CdSc2Sn2Zn [No. 38]
functional: rev-vdW-DF2
electronic density of states near the Fermi level (within about 0.4 eV): 0.455 states/eV per atom